Simulation summary

Compound  Space group  Case  Theory  Remark  Result
cubic Y2O3  Ia-3  N on O's site next to Si on Y's site, charge -1, spin 1/2, on the Y site with 6 O at a mean 2.28 Å, about C1 symmetry, nucleus: O with 4 Y at 2.21 to 2.30 Å, 4.17 Å from the atom with the most spin  DD-PBE0 on HSE06 geometries  this charge is never the stable one  ¹⁷O Fermi contact term -14.2 MHz; ¹⁷O dipolar hyperfine coupling T (A∥ = a_iso + 2T) -2.62 MHz; atomic spin population (Voronoi partitioning) 0.059 electrons
m-ZrO2  -  Si-O pair (Si_{Zr}–O_{i}), charge -2, at a 3-fold site of O, C1 symmetry, local vibrational mode: the highest of 3, mainly a stretch of O-Si  r²SCAN  -  fractional contribution to the kinetic energy of the mode from one oxygen atom located 1.63 Å from the defect silicon 0.65; mode kinetic energy fraction on the defect Si 0.18; fractional contribution to the kinetic energy of the mode from one oxygen atom located 1.67 Å from the defect silicon 0.13
a-In–Ga–Zn–O with cation ratio In:Ga:Zn = 10:1:1  -  O atom (bonded to 3 In and 1 Zn at 2.17 to 2.44 Å), quenched structure 6, no defects  r²SCAN with semicore states  such values missed their lab check; a learned potential made the glass; the sign means little, as η is near 1  ¹⁷O quadrupole coupling constant (C_Q) -1.52 MHz
Rh  #225  free-standing (110) nanofilm (thickness 1.21 nm), 9 atomic layers thick, top surface covered by an ordered hydrogen overlayer at 9.8 atoms nm⁻², T = 300 K, current ∥ [001]  PBEsol on rescaled r²SCAN geometries  not checked against measurements; functionals differ widely on its moments  ballistic conductance per unit width 21.2 G₀/nm; ballistic conductance normalised to cross-sectional area 1.36 ×10¹⁵ S/m²; ballistic G/A as a fraction of the bulk value 0.570; CRTA conductivity divided by the bulk value at identical τ 0.314; fraction of the adsorbate-free film's ballistic conductance along the same lattice direction 0.843
fluorinated anatase TiO2(101), with 10.3 F per nm²  -  reaction Ti(Me2amd)2* + 2 F* → Ti vacancy + TiF2(Me2amd)2(g) (Me2amd = N,N'-dimethylacetamidinate) at a top Ti atom (originally bonded to 4 O and 2 F), simulation cell with a 1.16 nm² cross-section parallel to the surface  HSE06-D3(BJ)//r²SCAN+rVV10  not checked against measurements; a state may be metastable  energy to desorb the etch product 3.77 eV
Ru  #225  tensile loading in the [110] direction, uniaxial stress state  r²SCAN  -  lowest phonon frequency at 2.5% tensile strain (small-supercell wavevectors, translational modes excluded, negative if imaginary) 2.06 THz
alpha-Al2O3  #167  C-Zn pair (C_{O}–Zn_{Al}), charge -1, spin 1, about C1 symmetry, nucleus: Zn with 4 O at 1.95 to 2.16 Å and 1 C at 2.14 Å, part of the defect, 2.14 Å from the atom with the most spin  HSE  the isotropic part lacks core polarization  isotropic hyperfine coupling constant of ⁶⁷Zn 29.9 MHz; ⁶⁷Zn anisotropic hyperfine constant b (A∥ = a + 2b) 5.02 MHz
HfSiO4  #141  N-H pair (N_{O}–H_{i}), ground-state configuration in each charge state  r²SCAN  not checked against measurements  V_rel (q = +2, EF = VBM) 4.4 Å³; trace of the relaxation volume tensor for q = +2, EF at the CBM 12.4 Å³; gradient of formation energy against tensile biaxial strain, (001) plane, charge +2, p-type limit (EF at VBM) -45 meV/%; strain derivative of the defect formation energy for uniaxial stress along [100] (tensile strain positive), charge state +2, EF at the VBM, minimum over defect orientations -47 meV/%; max ∂E_form/∂ε for [100] uniaxial stress, tension positive, maximum taken over orientations, charge state q = +2, εF = VBM 4 meV/%